DFT results

- amorphous InGaZnO4 with 6.9 OH per nm², MoO2Cl2 adsorbed on a full inhibitor layer of (dimethylamino)trimethylsilane (bound by SiMe3(NMe2) + H* → SiC3H9* + C2H7N; 3.4 per nm²), 1.16 nm² cell, gas at 10 Pa: transition-state theory on optB88-vdW//r2SCAN+rVV10 (remark: not checked against measurements; one patch of a glass that a learned potential made; the slab has a lower form; with estimated vibrations) log10 θ_eq of the intact molecule at 400 °C, neglecting reactions -10.3